Computed values

formula; system; method; remark; valence band maximum relative to the vacuum above [eV]; conduction band minimum relative to the vacuum above [eV]
3L MoSe2/WSe2/WSe2 (bottom → top, AbA BaB AcA); stacking sequence read from the bottom up, capital letters denote anions, lattice-matched by strain; DFT-LDA; not checked against measurements; -5.181; -4.192